Crystal & Case & Functional & Remark & C_Q (e²qQ/h) of ¹⁷O [MHz] & EFG asymmetry parameter η \\
\hline
amorphous InGaZnO4 & O atom (bonded to 2 Ga and 2 Zn; 2.69 Å from the defect) at an O vacancy holding two H (charge 0; as two H on metals; the missing O was bonded to 2 In, 1 Ga and 1 Zn; nearest metals Ga at 2.1 Å, In at 2.2 Å, Zn at 2.3 Å, In at 2.5 Å and Zn at 3.2 Å) & r2SCAN meta-GGA & such values missed their lab check; a learned potential made the glass & 2.90 & 0.45 \\